First-principles data

| Crystal | Case | Theory | Result |
|---|---|---|---|
| first intermediate in the aqueous cleavage of the Hf-O bond of Hf(OH)3-OTi(OH)3 (a cluster model of doped or mixed HfO2) by F⁻ | 3 further explicit waters, etchant at 1 mol/L, a path on which the metal first binds the new group; at this point: with the bond whole and a new group other than water on the metal | B3LYP-D4/C-PCM | hafnium–oxygen separation along the bond to the leaving group 2.089 Å; internuclear separation R(Hf–F) of the new bond 2.024 Å; entering group–reaction centre–leaving group bond angle 174 ° |
| gas-phase reaction HfCp2Cl2 + SiH3OH → Hf(OSiH3)Cp2Cl + HCl | second reactant: a molecular model of a lone silanol, in its smallest model; surface modeled: silica | ωB97X-D3(BJ) | length of the newly formed Hf–O bond in the first product 1.97 Å; Mayer bond order between the newly bonded Hf and O atoms in the first product 0.96; partial atomic charge (Hirshfeld) on Hf in product 1 0.58 e; r_H–Cl (new bond in product 2) 1.28 Å; Mayer's bond order for the new hydrogen-chlorine bond in the second-listed product 0.99 |